Crystal; Case; Method; Remark; Lower limit of the common logarithm of the Ru(0001)-to-SiOCH uptake-rate ratio at 150 °C; Lower limit of the common logarithm of the Ru(0001)-to-SiOCH uptake-rate ratio at 250 °C; Lower limit of the common logarithm of the Ru(0001)-to-SiOCH uptake-rate ratio at 350 °C; Upper bound for the uptake rate on Ru(0001) relative to that on SiOCH, as log10, at 150 °C; Upper bound for the uptake rate on Ru(0001) relative to that on SiOCH, as log10, at 250 °C; Upper bound for the uptake rate on Ru(0001) relative to that on SiOCH, as log10, at 350 °C
bare Ru(0001) surface versus a methylated amorphous SiO2 surface used to model SiOCH, with 2.8 Si-CH3 and 1.4 OH per nm²; "initial uptake of tricarbonyl(1,3-cyclohexadiene)ruthenium after the inhibitor trimethoxy(propyl)silane (100 Pa; a full layer wherever it stays), precursor partial pressure 10 Pa"; transition-state theory on optB88-vdW//r²SCAN+rVV10 (no better than guessing on published processes); "r2SCAN+rVV10 missed its lab check on sticking probabilities; first steps on ideal surfaces, not a film's selectivity; one patch of a glass that a learned potential made; the limits are for a further step that takes 1 s or no time; the slab may have a lower form; this approach missed its lab check on selectivity; uptake on Ru(0001) is rough"; -2.9; -2.3; -1.8; -1.3; -0.4; -0.4